DFT results

Q: What does rSCAN give for In2Sc3GaN6 (space group Cm) (remark: doubtful: it includes the strain energy of another functional's geometry)?
A: The energy of mixing ΔE_mix (reference states: InGa₂N₃ and InSc₂N₃, both in space group Cm) is 57.95 meV atom⁻¹.